Calculated properties

compound	system	functional	remark	result
bare (110) face of tungsten	reaction C2H6Si* → CH3* + CH3Si* at a full inhibitor layer of dichlorodimethylsilane (bound by SiMe2Cl2 → SiC2H6* + 2 Cl*; 2.0 per nm²), A = 1.48 nm² per cell	transition-state theory on rev-vdW-DF2//r²SCAN+rVV10	r2SCAN+rVV10 missed its lab check on layers' densities and losses; other bonds change too; the products may lie far above their lowest places; with estimated vibrations	log10 of the reverse rate constant in s⁻¹ (250 °C) 8.7
a-HfO<sub>2</sub> (6.7 OH/nm²)	reaction O-H* + HfCp(OMe)3 → O-Hf(OMe)3* + CpH (HfCp(OMe)3 = (cyclopentadienyl)trimethoxohafnium) at a full inhibitor layer of butanethiol (bound by BuSH + OH* → C4H9S* + H2O; 3.3 per nm²), less one molecule per cell,, 1.19 nm² supercell, gas pressure 10 Pa	transition-state theory on ωB97M-V//r²SCAN+rVV10	not checked against measurements; one patch of a glass that a learned potential made; with estimated vibrations	log10 of the rate constant of the reaction from the adsorbed state in s⁻¹ (250 °C) -4.7
hydroxylated h-La<sub>2</sub>O<sub>3</sub>(0001) with 10.0 OH nm⁻²	tetrakis(dimethylamido)hafnium adsorbed on a full inhibitor layer of aniline (bound by aniline + OH* → C6H6N* + H2O; 3.3 per nm²), 1.20 nm² supercell, gas pressure 10 Pa	transition-state theory on r²SCAN+rVV10	not checked against measurements; the slab has a lower form; the surface has many forms, and lower ones may exist; with estimated vibrations	log10 of the equilibrium fractional coverage by the intact molecule, ignoring reactions (250 °C) -8.5
bare (111) face of copper	reaction [C8H17O3P]H* + RuO4 → [C8H17O3P]ORuO2(OH)* at a full inhibitor layer of octylphosphonic acid (bound by OctPO3H2 → PC8H18O3* + ½ H2; 5.4 per nm²), 1.48 nm² supercell, gas pressure 10 Pa	transition-state theory on rev-vdW-DF2//r²SCAN+rVV10	not checked against measurements; with estimated vibrations	log10 of the net rate per site in s⁻¹, ignoring competing reactions (150 °C) -8.2; log10 of the net rate per site in s⁻¹, ignoring competing reactions (250 °C) -6.7; log10 of the net rate per site in s⁻¹, ignoring competing reactions (350 °C) -5.7
clean (100) surface of TiN	reaction [C4H4N]* + MoO2Cl2 → Cl* + [C4H4N]MoO2Cl* at a full inhibitor layer of pyrrole (bound by pyrrole → C4H4N* + ½ H2; 3.9 per nm²), less one molecule per cell,, A = 1.78 nm² per cell	rev-vdW-DF2//r²SCAN+rVV10	not checked against measurements; in the adsorbed product the ligand only bridges to the surface	reaction energy (from the separated reactants to the adsorbed products) -3.12 eV
methylated amorphous SiO<sub>2</sub> as a model for SiOCH, with 2.8 Si–CH<sub>3</sub> nm⁻² and 1.4 OH nm⁻²	reaction [C2H3O2]* + CoCp(CO)2 → [C2H3O2]Co(C5H5)(CO)* + CO (CoCp(CO)2 = dicarbonyl(cyclopentadienyl)cobalt) at a full inhibitor layer of acetic acid (bound by AcOH + OH* → C2H3O2* + H2O; 0.7 per nm²), A = 1.45 nm² per cell	optB88-vdW//r²SCAN+rVV10	not checked against measurements; one patch of a glass that a learned potential made; the slab may have a lower form	transition-state energy (relative to the separated reactants) 1.31 eV; activation barrier (from the adsorbed state) 2.24 eV; reaction energy (from the separated reactants to the adsorbed products) 0.91 eV; reaction energy (from the separated reactants to the separated products) 1.19 eV
amorphous Si<sub>3</sub>N<sub>4</sub>, surface groups: 4.3 NH<sub>2</sub>/nm² + 4.3 NH/nm²	reaction N-H* + Ru(EtCp)2 → N-Ru(EtCp)* + EtCpH (Ru(EtCp)2 = bis(ethylcyclopentadienyl)ruthenium) at a full inhibitor layer of (3-aminopropyl)triethoxysilane (bound by APTES → SiC9H22NO3* + H*; 1.7 per nm²), 1.16 nm² supercell, gas pressure 10 Pa	transition-state theory on optB88-vdW//r²SCAN+rVV10	not checked against measurements; its edge-sharing tetrahedra may be unusually reactive; one patch of a glass that a learned potential made; the reference layer relaxed to a lower form; the separated products may be too high; the slab has a lower form; with estimated vibrations	log10 of the rate constant of desorption of the gaseous product in s⁻¹ (250 °C) 12.1
native cobalt oxide, modelled as wurtzite CoO(0001) with 5.7 bridging OH/nm²	reaction [C4H9O3P]* + MoCl5 → Cl* + [C4H9O3P]MoCl4* at a full inhibitor layer of butylphosphonic acid (bound by BuPO3H2 → PC4H10O3* + H*; 2.8 per nm²), less one molecule per cell,, A = 1.40 nm² per cell	rev-vdW-DF2//r²SCAN+rVV10	not checked against measurements; an electron may have moved between the precursor and the surface; in the adsorbed product the ligand only bridges to the surface; the reference layer relaxed to a lower form; this method nearly closes the oxide's gap	reaction energy (from the separated reactants to the adsorbed products) -1.75 eV
bare (110) face of tantalum	MoF6 adsorbed, A = 1.23 nm² per cell	optB88-vdW//r²SCAN+rVV10	not checked against measurements; the adsorbed molecule has a nearly broken bond	molecular adsorption energy (negative if bound) -3.41 eV
Cl-terminated Si<sub>0.5</sub>Ge<sub>0.5</sub>(100)-(2×1) (one Cl per dimer atom)	Si3H8 adsorbed, 1.22 nm² supercell, gas pressure 10 Pa	transition-state theory on HSE06-D3(BJ)//r²SCAN+rVV10	not checked against measurements; one random arrangement of the alloy	log10 of the equilibrium fractional coverage by the intact molecule, ignoring reactions (250 °C) -8.7
amorphous Al2O3 with 7.2 OH per nm²	reaction O-[C4H11Si]* + MoO2Cl2 → O-MoOCl2(O[C4H11Si])* at a full inhibitor layer of butylsilane (bound by SiH3(nBu) + H* → SiC4H11* + H2; 2.7 per nm²), less one molecule per cell,, 1.11 nm² cell, gas at 10 Pa	transition-state theory on HSE06-D3(BJ)//r²SCAN+rVV10	not checked against measurements; an unconfirmed saddle; one patch of a glass that a learned potential made; the product can fall back, so it assumes a further step that takes 1 s; the slab has a lower form; the top may be a constrained point on the way into the layer; with estimated vibrations	log10 of the net rate per site in s⁻¹, ignoring competing reactions (250 °C) -2.7; log10 of the net rate per site in s⁻¹, ignoring competing reactions (400 °C) -5.3; log10 of the net rate per site in s⁻¹, ignoring competing reactions (550 °C) -7.0
Mo(110) with a (2×1) overlayer of 0.5 ML O in threefold hollow sites	tetrakis(dimethylamido)hafnium adsorbed on a full inhibitor layer of butanethiol (bound by BuSH → C4H9S* + ½ H2; 5.0 per nm²), 1.82 nm² supercell, gas pressure 10 Pa	transition-state theory on r²SCAN+rVV10	not checked against measurements; with estimated vibrations	log10 of the equilibrium fractional coverage by the intact molecule, ignoring reactions (250 °C) -9.2
hydroxylated (-111) surface of monoclinic ZrO<sub>2</sub>, with 4.5 bridging OH groups per nm²	reaction [C2H5O]* + Ru(tmm)(CO)3 → [C2H5O]Ru(tmm)(CO)2* + CO (Ru(tmm)(CO)3 = tricarbonyl(trimethylenemethane)ruthenium) at a full inhibitor layer of ethanol (bound by EtOH + OH* → C2H5O* + H2O; 4.5 per nm²), 1.33 nm² supercell, gas pressure 10 Pa	transition-state theory on HSE06-D3(BJ)//r²SCAN+rVV10	not checked against measurements; an unconfirmed saddle; with estimated vibrations	log10 of the net rate per site in s⁻¹, ignoring competing reactions (150 °C) -21.7; log10 of the net rate per site in s⁻¹, ignoring competing reactions (250 °C) -17.7; log10 of the net rate per site in s⁻¹, ignoring competing reactions (350 °C) -15.0
bare (0001) face of ruthenium	reaction Ru(EtCp)2 → C14H17Ru* + H* (by C-H scission; Ru(EtCp)2 = bis(ethylcyclopentadienyl)ruthenium) at a full inhibitor layer of benzoic acid (bound by PhCOOH → C7H5O2* + ½ H2; 1.9 per nm²), 1.57 nm² supercell, gas pressure 10 Pa	transition-state theory on rev-vdW-DF2//r²SCAN+rVV10	not checked against measurements; the inhibitors move aside, over an unknown barrier; with estimated vibrations	Arrhenius activation energy of the reaction from the adsorbed state (250 °C) 1.40 eV; log10 of the rate constant of the reaction from the adsorbed state in s⁻¹ (250 °C) -0.7; log10 of the reverse rate constant in s⁻¹ (250 °C) 11.8; log10 of the reaction probability per collision (250 °C) -12.0
dimerized Ge(100)-(2×1) surface saturated with one H atom per dimer atom	reaction Ge-H* + MoCl5 → Ge-MoCl4* + HCl, 1.28 nm² supercell, gas pressure 10 Pa	transition-state theory on optB88-vdW//r²SCAN+rVV10	r2SCAN+rVV10 missed its lab check on sticking probabilities	log10 of the reverse rate constant in s⁻¹ (250 °C) 9.0; log10 of the reaction probability per collision (250 °C) -0.1
Si(100)-(2×1), with one H on each dimer atom, carrying the product of Si-H* + Ru(dmpd)2 → Si-Ru(dmpd)* + Hdmpd (with further changes of bonds)	reaction RuH(dmpd)* + H2 → RuH2* + Hdmpd, A = 1.18 nm² per cell	rev-vdW-DF2//r²SCAN+rVV10	not checked against measurements; other bonds change too; the precursor's own reaction is doubtful	reaction energy (from the separated reactants to the adsorbed products) 0.05 eV; reaction energy (from the separated reactants to the separated products) 1.76 eV; desorption energy of the gaseous product 1.71 eV
amorphous Ta<sub>2</sub>O<sub>5</sub> with 4.7 OH per nm², functionalized through O-H* + Ru(dmpd)2 → O-Ru(dmpd)* + Hdmpd, dmpd = dimethylpentadienyl	reaction Ru(dmpd)* + H2 → RuH(dmpd)* + H* (with that H on an atom that held the fragment), A = 1.27 nm² per cell	r²SCAN+rVV10	an unconfirmed saddle; one patch of a glass that a learned potential made; the precursor's own reaction is doubtful; the slab has a lower form	Bader charge of the reacting O atom at the transition state -1.18 e; Bader charge of the reacting Ru atom at the transition state 0.85 e
bare CoSi2(111), ending in a Si-Co-Si trilayer	reaction MoCl5 → MoCl4* + Cl* at a full inhibitor layer of butanethiol (bound by BuSH → C4H9S* + H*; 3.6 per nm²), 1.10 nm² cell, gas at 10 Pa	transition-state theory on optB88-vdW//r²SCAN+rVV10	not checked against measurements; each molecule is taken to wait as the bound ion; from a constrained structure, not a true saddle; the adsorbed precursor is ionized, so this holds only at about one per cell; with estimated vibrations	Arrhenius activation energy of the reaction from the adsorbed state (400 °C) 0.34 eV; log10 of the rate constant of the reaction from the adsorbed state in s⁻¹ (400 °C) 8.6; log10 of the forward rate per site in s⁻¹, ignoring the reverse reaction (400 °C) 4.1
bare Mo(110) versus amorphous HfO2 with 6.7 F per nm²	initial uptake of MoCl5 with no inhibitor, precursor at 10 Pa	transition-state theory on optB88-vdW//r²SCAN+rVV10 (no better than guessing on published processes)	r2SCAN+rVV10 missed its lab check on sticking probabilities; first steps on ideal surfaces, not a film's selectivity; one patch of a glass that a learned potential made; the slab has a lower form; this approach missed its lab check on selectivity; uptake on Mo(110) may be too high; uptake on fluorinated HfO2 may be too low	log10 of the uptake rate on Mo(110) over that on fluorinated HfO2 (250 °C) 0.1
θ-TaN(0001) with 1 ML NH on the next-layer N sites	reaction N-H* + MoO2Cl2 → N-MoO2Cl* + HCl, A = 0.89 nm² per cell	RPBE//r²SCAN+rVV10	r2SCAN+rVV10 missed its lab check on barriers; crowded by its periodic images; its electronic state is in doubt; the adsorbed molecule is an ion	activation barrier (from the adsorbed state) 1.82 eV